DFT results

DFT-PBEsol run on In3Sc2Au2Zn (space group P-4m2, No. 115) finished: bulk elastic modulus = 91 GPa
DFT-r2SCAN run on ordered Cd0.25Zn0.75S0.75Te0.25 (space group P3m1, No. 156) finished: lattice parameter along the a axis = 3.979 angstrom, unit cell dimension c = 13.40 angstrom, crystallographic density Dx = 4.809 g/cm³, avg. NN distance rNN = 2.414 angstrom
GW (G₀W₀@r2SCAN) run on GaNbO4 (space group P2_12_12, No. 18), in the AlNbO4 lattice finished: theoretical smallest direct gap = 3.800 eV
SevenNet-l3i5 (machine-learned potential) run on CaAg2Zn2 (space group I4/mmm, No. 139) (remark: without LO-TO splitting) finished: highest Γ-point phonon frequency = 198 1/cm
vdW-DF2 run on Li5Cl4F (space group R-3m, No. 166) finished: theoretical electronic band gap = 5.38 eV
DFT-r2SCAN run on Hf2SnGeO8 (space group Cmm2) finished: effective mass of electrons = 0.46 m_0
DFT-PBEsol run on RaGa2H6 (space group R3m, No. 160) (remark: doubtful) finished: effective mass of electrons = 0.45 m_0
DFT-PBEsol run on LaIn2BiTeS3 (space group Pm, No. 6) finished: directional harmonic mean hole mass ⟨1/mh*⟩⁻¹ = 0.107 m_0, arithmetic mean of the Voigt and Reuss shear moduli = 14.19 GPa, modulus of elasticity (Hill average) = 36.72 GPa, highest Γ-point phonon frequency of the simulation cell = 245.6 1/cm, LaIn2BiTe4–LaIn2BiS4 mixing energy (P2/m endmembers as reference) = -5.294 meV atom⁻¹, Poisson's ratio (Voigt–Reuss–Hill average) = 0.294
DFT-r2SCAN run on Sr6Bi3IBr2 (space group C2/m, No. 12) finished: lattice parameter along the a axis = 8.458 angstrom, cell length b = 14.64 angstrom, unit cell dimension c = 8.105 angstrom, crystallographic density Dx = 5.080 g/cm³, avg. NN distance rNN = 3.328 angstrom, angle between the a and c axes of the conventional cell = 110.4 °
MN15-L run on W2TaMo3 (space group Cmm2, No. 35) finished: average DOS within approximately ±0.2 eV of the Fermi level = 0.458 states/eV per atom
DFT-r2SCAN run on ordered Hg0.4Zn0.6S0.4Te0.6 (space group R3m, No. 160), +0.5% (10-10) biaxial strain finished: theoretical electronic band gap = 0.00 eV
DFT-PBEsol run on Ag3AuIn8 (space group Pm-3m, No. 221) finished: average DOS within approximately ±0.4 eV of the Fermi level = 0.355 states/eV per atom, highest Γ-point phonon frequency of the simulation cell = 152.8 1/cm, AuIn2–AgIn2 mixing energy (Fm-3m endmembers as reference) = 0.642 meV atom⁻¹
DFT-r2SCAN run on W3TiN4 (space group P3m1, No. 156) finished: V/N = 11.8 Å³/atom
HISS+SOC run on BaLiCuSi (space group R3m, No. 160), in the BaPdCuSi lattice finished: theoretical electronic band gap = 0.00 eV
SOGGA run on CdHfN2 (space group R-3m, No. 166) finished: E_form = -0.79 eV atom⁻¹
r2SCAN+D3(BJ)-ATM run on Ca2InSbO6 (space group C2/m, No. 12), -0.8% (100) biaxial strain finished: average electronic part of the relative permittivity = 3.850, polarization-averaged long-wavelength refractive index = 1.962
revM06 run on RbBiO2 (space group C2/c, No. 15) finished: theoretical smallest direct gap = 4.776 eV
DFT-PBEsol run on Zn3Cd2HgTe6 (space group P3m1, No. 156) finished: effective mass of electrons = 0.04 m_0
rVV10 run on NiPSe3 (space group C2/m, No. 12), biaxially strained by +3.6% in the (001) plane, cell otherwise fixed (remark: not the ground state) finished: frequency of the lowest Γ-point optical mode (negative values denote imaginary frequencies) = 64.54 1/cm
DFT-r2SCAN run on Pd5InP (space group P4/mmm) finished: average DOS within approximately ±0.2 eV of the Fermi level = 0.152 states/eV per atom
DFT-r2SCAN run on CuSbSe (space group Pnma, No. 62) finished: V/N = 24.8 Å³/atom
DFT (LDA) run on Cr5Ru3 (space group P4/mmm, No. 123) finished: average DOS within approximately ±0.2 eV of the Fermi level = 1.326 states/eV per atom
PBEsol+DMFT run on Co2CrS4 (space group P-42m, No. 111) finished: maximum long-time d-shell magnetic moment in the paramagnetic phase = 0.776 μ_B, maximum equal-time d-shell moment = 1.925 μ_B, quasiparticle mass renormalization = 1.867
BEEF-vdW run on ordered PtZr0.5Ti0.5S2Se2 (space group C2/m, No. 12) finished: V/N = 23.3 Å³/atom